Calculations on rock-salt indium(II) selenide with rev-vdW-DF2 yield an electronic density of states near the Fermi level (within about 0.4 eV) of 0.445 states/eV per atom.